AcTeCl (Pnma) was studied in r2SCAN+rVV10, where its conduction-band effective mass along b equals 0.35 mₑ, its a-axis electron effective mass equals 0.42 mₑ and its m$_e$*[001] equals 0.60 mₑ. Within r²SCAN, Li4BaB2N4 (P-1) is found to have an electron effective mass at 21° from [110] of 0.79 mₑ, an electron effective mass at 23° from the normal to the bc plane of 1.2 mₑ and a m$_e$* at 12° from c of 3.0 mₑ. Within r2SCAN+rVV10, C9H18B10 (P-1) is found to have an electron effective mass along a direction 4° from [100] of 5.5 mₑ. C22H32N2O5 (P1) was studied in r2SCAN+rVV10, where its a-axis electron effective mass equals 1.2 mₑ and its effective electron mass at 3° to the b* axis equals 14 mₑ.